Computed values

According to r2SCAN, pyrochlore bismuth platinate(110) surface has a surface energy per unit area of 1.11 J m-2.
At the r2SCAN+rVV10 level, AsIZn₂(102) surface [I4̄2d] shows a surface energy per unit area of 0.52 J m-2.
At the PBEsol level, As₂Pd₂Pr(104) surface [I4/mmm] shows a surface energy per unit area of 0.86 J m-2.
According to r2SCAN, the (112) surface of TiCuGeAs [P4/nmm] has a surface energy per unit area of 1.07 J m-2.